First-principles data

hexagonal ThRh6SnAs3 in P-6m2, hexagonal by DFT-r2SCAN => net spin moment 0.00 μB/atom
LaSnGe in Cmcm by DFT-r2SCAN => net spin moment 0.00 μB/atom
cubic Pt2Si (diplatinum silicide) in Fm-3m, cubic by DFT-PBE => net spin moment 0.00 μB/atom
orthorhombic ScWN3 in Pnma, orthorhombic by DFT-r2SCAN => net spin moment 0.00 μB/atom